Calculated properties

## BaTiP2O8 (space group No. 147)
DFT (LDA) results
volume: 12.9 Å³ per atom

## Ag2HgSnSe4 (space group Pmn21), Au substituting for Hg, 1 in 4
DFT-HSE06 results
remark: doubtful: it includes the strain energy of another functional's geometry
substitution energy: 1.46 eV

## Ag2CuSnS4 (space group No. 82), point defect Sn_i^{×}, supercell of 32 atoms
HSE12 results
density of states within about 0.4 eV of the Fermi level: 0.175 states/eV per atom

## Pd2Te3 (space group No. 164), (10-10)-oriented surface, thickness t = 14.2 Å
HISS results
remark: doubtful: it includes the strain energy of another functional's geometry
surface energy: 0.18 J/m²

## Ti4MoRu3 (space group No. 123), point defect Ru_Ti^{×} (next to 4 Mo and 4 Ru), supercell of 32 atoms
DFT-r2SCAN results
mean outward shift of the defect site's first shell of neighbours: -0.002 Å
largest shift of a host atom: 0.097 Å

## K2LiSb (space group Cmcm), neutral Li vacancy, 32-atom cell
DFT-r2SCAN results
theoretical widest gap near the Fermi level: 1.011 eV
theoretical gap between filled and empty levels: 0.000 eV

## TaRuSi (space group No. 11), (010)-oriented surface, thickness t = 3.7 Å
DFT-HSE06 results
remark: doubtful: it includes the strain energy of another functional's geometry
surface energy: 2.73 J/m²

## Mg4IrPdIn2 (space group No. 187), point defect v_Mg^{×} (next to 3 In, 1 Ir, 4 Mg and 3 Pd), supercell of 32 atoms
DFT-r2SCAN results
mean outward shift of the defect site's first shell of neighbours: -0.211 Å
largest shift of a host atom: 0.677 Å

## MnN (space group No. 87), (110)-oriented surface, thickness t = 5.3 Å
HSE12 results
work function: 5.46 eV

## BaIrSbO6 (space group P312), (11-20) surface, 10.6 Å film
vdW-DF-cx results
largest spin moment on one atom: 0.670 μB

## La4SnPTe2 (space group No. 10), point defect Sn_La^{×} (next to 1 P, 2 Sn and 3 Te), vs. pure elements, 32 atoms/cell
DFT-HSE06 results
remark: doubtful: it includes the strain energy of another functional's geometry
defect formation energy: 2.97 eV

## Zr6RhAl2 (space group No. 189), point defect Ge_Al, 1 out of 6
DFT-HSE06 results
density of states within about 0.4 eV of the Fermi level: 0.768 states/eV per atom